crystal	symmetry	method	net moment [μB/atom]
C1 Cl2 N1 S1 Sc1	Pmc21, #26	r2SCAN+rVV10	0.00